First-principles data

With r2SCAN+rVV10, we obtain for orthorhombic SrNi2ZnF8 [Cmmm] a volume of 12.9 Å³/atom.